At the r2SCAN ΔSCF level, the Ni_i–Se_Si complex in diamond cubic Si (charge 0, atom: Se with 4 Si at 2.48 to 2.65 Å, part of the defect) (remark: such values missed their lab check, which had only other elements; one k-point can split like atoms by about 0.3 eV; less sure, as charge may have moved towards the hole) shows a Se 3d core-level binding energy shift relative to substitutional Se on the Si site in charge state 0 of -0.07 eV and a final-state component of the Se 3d CLS (vs. Se_Si with q = 0) of 0.02 eV.
At the PBEsol ΔSCF on r2SCAN geometries level, the H_i–Li_Zn complex in zinc-blende ZnSe (charge 0, atom: Se with 1 Li at 2.39 Å and 3 Zn at 2.41 to 2.43 Å, 2.4 Å from the defect) (remark: such values missed their lab check, which had only other elements) shows a ΔBE(Se 3d) vs. defect-free bulk of -0.34 eV.